{"compound": "InSc2AlO6", "space_group": "R3", "method": "DFT (PBEsol)", "formation energy [eV/atom]": -2.94}
{"compound": "AlBP2", "space_group": "P3m1, trigonal", "method": "PET-OMAD-S (machine-learned potential)", "volume [Å³/atom]": 15.7}
{"compound": "GaInSeTe", "system": "two-dimensional crystal, bilayer, parallel stacking, Se over Te", "method": "HSE06@PBE", "calculated band gap [eV]": 0.71}
{"compound": "AlInN4ScY", "space_group": "Cm, monoclinic", "system": "(1+1) SL", "method": "r2SCAN meta-GGA", "mean distance from In to its 6 nearest neighbours [Å]": 2.365, "mean distance from Al to its 6 nearest neighbours [Å]": 2.236}
{"compound": "AsNbPTa", "space_group": "Pmn2_1, orthorhombic", "system": "(2+2) SL", "method": "PET-OMat-S (machine-learned potential)", "shear modulus (Hill average) [GPa]": 101.1, "Young's modulus (Hill average) [GPa]": 255.7}
{"compound": "GePd2Si", "space_group": "Pmc2_1, orthorhombic", "system": "(3+3) SL", "method": "DFT (PBEsol)", "volume [Å³/atom]": 15.2}
{"compound": "HfVO4", "space_group": "I-4m2", "method": "DFT (PBEsol)", "volume [Å³/atom]": 12.2}
{"compound": "BrNTh", "space_group": "P4/nmm, tetragonal", "method": "r2SCAN meta-GGA", "bulk modulus [GPa]": 36}